First-principles data

Compound, Space group, Case, Functional, Result
Ca-Au-Ga compound Ca2Au3Ga2, No. 63, "wavelength: 555, thickness: 200", GGA-PBEsol, yellowness b* 2; chroma C* 2; share of sunlight that a flat surface absorbs 35 %; transmittance of daylight through a film 200 nm thick 0.00 %; width of the hyperbolic range of photon energy 0.00 eV; contrast of the reflectance between polarisations at 555 nm 27 points
iron vanadium silicide Fe2VSi, No. 225, -, r²SCAN, bulk modulus 209 GPa
barium lanthanum oxide BaLa2O4, No. 62, -, harmonic phonons in HSE06 (as a correction to r2SCAN's), mean phonon frequency by HSE06 224 cm⁻¹; zero-point energy by HSE06 41.7 meV per atom; lowest phonon among the waves that double the cell (negative if imaginary) by HSE06 30 cm⁻¹; top of the phonon spectrum by HSE06 556 cm⁻¹; root-mean-square displacement of O along one axis at 0 K by HSE06 0.0653 Å; mean force constant of O by HSE06 97 N/m
calcium iridium germanide CaIr2Ge2, No. 139, -, r²SCAN, formation energy -0.74 eV/atom
barium strontium magnesium phosphide BaSrMgP2, No. 36, "temperature: 900, bands: hse06, carriers: electrons, doping: 19", r2SCAN's bands fitted to HSE06's (with spin-orbit coupling), "band gap of the bands used, in HSE06 with spin-orbit coupling 1.62 eV"
Sc-Hf compound ScHf3, No. 63, -, r2SCAN with the coupling to phonons, Sommerfeld coefficient γ in r2SCAN 7.66 mJ/(mol K²)
Sb10S3, No. 166, -, r2SCAN+D4, magnetic moment 0.00 μB/atom
rocksalt nickel(II) oxide, -, -, Boltzmann equation in r2SCAN+U, "share of the lattice thermal conductivity that is tunnelling between modes at 300 K by the Boltzmann equation in r2SCAN+U 0.00 %; mean width of the phonons, as a share of their frequency, at 300 K by the Boltzmann equation in r2SCAN+U 1.30 %"